First-principles data

Within band alignment in G0W0 (on r2SCAN's bands), CaO9Sr2Zr3(001) in P4/mmm (remark: a learned potential puts a cut that couldn't be used 0.48 J/m² lower; the crystal distorts in a learned potential) is found to have an E_vac − E_VBM at the G0W0 level of 6.08 eV and an EA (G0W0, most stable surface) of 0.50 eV.

Within band alignment in G0W0 (on r2SCAN's bands), I6Na2Zr(0001) in R-3 is found to have an E_vac − E_VBM at the G0W0 level of 7.81 eV and an electron affinity from one-shot GW of 4.24 eV.

monazite-type lanthanum arsenate(011) was studied in band alignment in G0W0 (on r2SCAN's bands), where its E_vac − E_VBM at the G0W0 level equals 9.08 eV and its EA (G0W0, most stable surface) equals 1.73 eV.

Within band alignment in G0W0 (on r2SCAN's bands), AsLaS4(001) in P21/m (remark: the crystal distorts in a learned potential) is found to have an E_vac − E_VBM at the G0W0 level of 7.51 eV and an EA (G0W0, most stable surface) of 4.74 eV.